the reaction SiOC(CH3)(CHC(CH3)(O))* → acac* + Si* on Rh(211), acac: acetylacetonate / harmonic transition-state theory on rev-vdW-DF2 (remark: this method missed its lab check on barriers) / log10 k<sub>fwd</sub> (s⁻¹) at 200 °C 3.5 / log10 k<sub>fwd</sub> (s⁻¹) at 300 °C 5.3 / log10 k<sub>fwd</sub> (s⁻¹) at 400 °C 6.5 / log10 of the reverse rate constant in s⁻¹ at 300 °C, per site at unit coverages 6.9
AlH<sub>2</sub>(N(CH<sub>3</sub>)<sub>2</sub>)* decomposition to AlH<sub>2</sub>* and N(CH<sub>3</sub>)<sub>2</sub>* over Mo(110) / harmonic transition-state theory on rev-vdW-DF2 (remark: this method missed its lab check on barriers) / log10 k<sub>fwd</sub> (s⁻¹) at 200 °C 8.4 / log10 k<sub>fwd</sub> (s⁻¹) at 300 °C 9.2 / log10 k<sub>fwd</sub> (s⁻¹) at 400 °C 9.9 / log10 of the reverse rate constant in s⁻¹ at 300 °C, per site at unit coverages 7.8 / log10 of the reaction probability per gas-surface collision at 300 °C 0.0
reaction Ru(C2H5)Cp(CO)2* → Ru(C2H4)Cp(CO)2* + H* on Ru(0001) precovered with 5.0 O per nm², supercell area of 1.59 nm² / harmonic transition-state theory on RPBE//rev-vdW-DF2 (remark: may be too fast, as any rise to the separated fragments isn't counted; the reactant is unbound in this method, so this means little) / log10 k<sub>fwd</sub> (s⁻¹) at 200 °C 0.9 / log10 k<sub>fwd</sub> (s⁻¹) at 300 °C 2.8 / log10 k<sub>fwd</sub> (s⁻¹) at 400 °C 4.1
H abstraction from N<sub>2</sub>H<sub>4</sub>* by Me-amd* yielding NH<sub>2</sub>NH* and HMe-amd* on the (111) surface of iridium, HMe-amd: N,N'-dimethylacetamidine, Me-amd: N,N'-dimethylacetamidinate / harmonic transition-state theory on rev-vdW-DF2 (remark: this method missed its lab check on barriers; the barrier may be too low, as DFT didn't follow the whole path) / log10 of the forward rate coefficient in s⁻¹ per surface site at 200 °C, for unit coverages of the reactants 6.2 / log10 of the forward rate coefficient in s⁻¹ per surface site at 300 °C, for unit coverages of the reactants 7.2 / log10 of the forward rate coefficient in s⁻¹ per surface site at 400 °C, for unit coverages of the reactants 7.9 / log10 of the reverse rate constant in s⁻¹ at 300 °C, per site at unit coverages 7.6
SiHF<sub>2</sub>(ads) → SiHF(ads) + F(ads) on hexagonal MoSi<sub>2</sub>(10-11) (Si termination) / harmonic transition-state theory on RPBE//rev-vdW-DF2 (remark: the surface itself rearranges; a pose with a barely broken bond is lower) / log10 k<sub>fwd</sub> (s⁻¹) at 200 °C 13.0 / log10 k<sub>fwd</sub> (s⁻¹) at 300 °C 13.1 / log10 k<sub>fwd</sub> (s⁻¹) at 400 °C 13.1